| formula | space group | case | theory | remark | result |
|---|---|---|---|---|---|
| W | Im-3m | Sb on W's site at the 1/2⟨111⟩ 71° mixed dislocation, Burgers vector 1/2⟨111⟩, line along ⟨111⟩, glide plane (110), one defect per 8.2 Å of line | DFT-PBEsol | the same calculation in r2SCAN missed its lab check | Eb to the dislocation, positive if attractive 1.47 eV |
| gas-phase ion-pair formation e⁻ + [AlMe2Cl]2 → AlMe2Cl⁺ + AlMe2Cl⁻ + e⁻ | - | - | r²SCAN-D4//ωB97X-D3(BJ) | not checked against measurements | minimum energy thermochemically required for the reaction at 0 K 10.12 eV |
| reaction Me-amd* → CH3NC(CH3)NCH2* + H* on Ru(10-15) | - | Me-amd: N,N'-dimethylacetamidinate | r²SCAN+rVV10//rev-vdW-DF2 | not checked against measurements | ΔE_rxn (species adsorbed separately) -0.19 eV |
| the reaction N2H4* + Br* → NH2NH* + HBr* on Mo(111) | - | - | rev-vdW-DF2 | - | N–H distance in the transition state, breaking bond 2.13 Å; dTS(H-Br), forming bond 1.47 Å; imaginary frequency of the transition state (magnitude, rigid slab) 423 cm-1; net adsorbate charge at the transition state from Bader analysis -0.58 e; zero-point energy correction to the forward activation energy -0.18 eV |
| interstitial In atom in amorphous hydrogenated silicon carbonitride, a-SiCN:H, containing 39 at.% H | - | averaged over the lowest-energy site in each cell | DFT-r2SCAN | not checked against measurements; the glass is a bond-switching model | (0/+1) donor level above the valence band 2.26 eV |
| rocksalt-structured GaN with 12.5% of its cation sites taken by Zn and 12.5% by Zr | - | fully relaxed Ga₃₆Zn₆Zr₆N₄₈ supercell, one special quasi-random structure | DFT (LDA) | the same calculation in r2SCAN+rVV10 missed its lab check | ΔE vs. wurtzite (B4) 575.1 meV per formula unit |
| OH-terminated amorphous SiO₂ (4.1 OH/nm²) | - | reaction OH* + EtSH → SEt* + H2O (surface group's replacement), periodic surface cell, 1.45 nm² | transition-state theory on ωB97M-V//r²SCAN+rVV10 | not checked against measurements; one patch of a glass that a learned potential made | log10 of the surface reaction rate constant in s⁻¹, starting from the adsorbed state, at 300 °C -5.6; log10 of the surface reaction rate constant in s⁻¹, starting from the adsorbed state, at 400 °C -3.0 |
| bare Ir(111) | - | surface Ir atom (bonded to H and 9 Ir, and to Al of the adsorbate; 0.1 Å above the adsorbate-free surface's top heavy atom; one of 3 alike) beside reacted AlH3(NMe3) (split into C3H9AlN (on Ir) and 3 × H (on Ir)), coverage 0.98 per nm² | r²SCAN+rVV10 | other products may be lower | internuclear distance of the iridium-hydrogen bond 1.63 Å; min. Ir-Ir bond distance 2.65 Å; Ir-Ir bond length (max) 2.92 Å; surface–adsorbate Ir–Al bond length 2.38 Å |
| Y on the Hf sublattice at the 180° domain boundary on (010) in polar orthorhombic Hf₀.₅Zr₀.₅O₂ (Pca2_1, No. 29) | - | with the tetragonal pattern kept and the polar layers in register, cations ordered in planes that alternate along c, at -2% biaxial strain across the polar axis, charge -1, defect at (0, 0, 0) of the non-polar parent's cell, one defect per 53 Å² of wall | HSE06 on r²SCAN+rVV10 geometries | not checked against measurements; the periodic cell distorts the wall's potential step; uncorrected for its images' field, which can attract the wall | magnitude of the defect energy difference between the two domains 0.017 eV |
| reaction Ti(NH2)CpCl2* → TiCpCl2* + NH2* on N/Ti-terminated TiN(100) | - | - | rev-vdW-DF2 | this method puts whole depositions too far uphill | ΔE_rxn (species adsorbed separately) 0.41 eV |
| amorphous In₂O₃ | - | O atom (bonded to 3 In; 3.98 Å from the defect) at interstitial H (charge -1; as a hydroxyl; nearest metals In at 2.7 Å, In at 2.8 Å, In at 2.9 Å, In at 3.0 Å and In at 3.1 Å) | HSE06 on r²SCAN geometries | such values missed their lab check; a learned potential made the glass; it may ionize in a larger cell; metals trap two of the electrons, and in HSE06 such forms are almost never as stable as charge +1 | oxygen-17 quadrupolar coupling C_Q 5.69 MHz |
| trivalent silicon center (three Si-Si back bonds) plus added chlorine near the (001) Si/HfO₂ boundary | - | 0.7 Å deep in Si, interface 2, bottom Si(001)/HfO₂ interface | DFT-HSE06 | one site in one model; the site was built around H, so may be tight; a lower structure may be missing; the passivant also bonds to other atoms; not checked against measurements | passivation energy relative to Cl₂ molecules (negative if exothermic) with the Fermi level at Si midgap -2.32 eV; defect passivation energy with HCl as the reactant and 1/2 H₂ as the byproduct (Fermi energy at the center of the silicon bandgap, negative if exothermic) -1.34 eV |